{"compound": "GaAlSe3", "space_group": "Cc", "method": "PBEsol", "direction-averaged hole mass m_h (harmonic mean) [mₑ]": 0.401, "modulus of rigidity (Hill average) [GPa]": 21.66, "VRH Young's modulus [GPa]": 53.51, "polycrystalline Poisson's ratio ν (Hill average)": 0.235, "isotropic aggregate V_P [km/s]": 3.711, "v_t (polycrystal) [km/s]": 2.183}
{"compound": "In3AlGa2N6", "space_group": "P31m", "method": "AM05", "direction-averaged hole mass m_h (harmonic mean) [mₑ]": 0.282}
{"compound": "YNbO4", "space_group": "P2/c", "method": "RPBE", "direction-averaged hole mass m_h (harmonic mean) [mₑ]": 1.775}
{"compound": "Li2TaNbO6", "space_group": "R-3", "method": "PBEsol", "direction-averaged hole mass m_h (harmonic mean) [mₑ]": 1.686, "modulus of rigidity (Hill average) [GPa]": 99.37, "VRH Young's modulus [GPa]": 243.6, "elastic modulus C11 [GPa]": 269.9, "elastic modulus C12 [GPa]": 51.66}
{"compound": "W2MoS3Se3", "space_group": "Cm", "method": "PBE", "direction-averaged hole mass m_h (harmonic mean) [mₑ]": 0.767}
{"compound": "InGaN2", "space_group": "Cm", "method": "r2SCAN", "direction-averaged hole mass m_h (harmonic mean) [mₑ]": 0.273}
{"compound": "Lu2AlGaO6", "space_group": "R3", "method": "PBE", "direction-averaged hole mass m_h (harmonic mean) [mₑ]": 2.471, "modulus of rigidity (Hill average) [GPa]": 76.92, "VRH Young's modulus [GPa]": 195.7, "highest phonon frequency at q = 0 for the cell used in the calculation [cm⁻¹]": 659.9, "energy of mixing ΔE_mix (reference states: LuAlO3 and LuGaO3, both in space group R3c) [meV/atom]": 9.273, "polycrystalline Poisson's ratio ν (Hill average)": 0.272}
{"compound": "CsRbCl2", "space_group": "P4/mmm", "method": "r2SCAN", "remark": "doubtful", "direction-averaged hole mass m_h (harmonic mean) [mₑ]": 1.561}
{"compound": "In3GaAlSb5", "space_group": "Pm", "method": "r2SCAN", "remark": "doubtful: the gap is so narrow that the bands may be inverted", "direction-averaged hole mass m_h (harmonic mean) [mₑ]": 0.053}
{"compound": "beta-GaS", "space_group": "P63/mmc", "system": "freestanding sheet, 3-layer slab", "method": "PBE+D3(BJ)", "direction-averaged hole mass m_h (harmonic mean) [mₑ]": 5.191}
{"compound": "CuAlI4", "space_group": "C2/m", "method": "optB86b-vdW", "direction-averaged hole mass m_h (harmonic mean) [mₑ]": 0.925}
{"compound": "LiO4I", "space_group": "I41/a", "system": "freestanding sheet, 5-layer slab", "method": "PBEsol+D3", "remark": "doubtful", "direction-averaged hole mass m_h (harmonic mean) [mₑ]": 5.744}